Calculated properties

- Fr6H2BrF3 in Cm: DFT (PBEsol) (remark: doubtful: the cell and its end members may not have kept one structure) energy of mixing from Fr3HF2 and Fr3HBr2 in the P-3m1 structure 26.84 meV/atom